Simulation summary

MACE-MPA-0 (machine-learned potential) gives rhombohedral BaIr$_2$Pd (R3m, No. 160) a lowest ω$_{opt}$(Γ) (< 0 if imaginary) of 46.46 cm-1.
GGA-PBEsol predicts that C11b Cr$_2$Al ((110) biaxial strain, ε$_∥$ = +1.6%, ε$_⊥$ = 0) has a lowest ω$_{opt}$(Γ) (< 0 if imaginary) of 201.6 cm-1.